With DFT (r2SCAN), we obtain for Na₂RbFrOBr₂ in I4mm a volume of 30.3 Å³ per atom.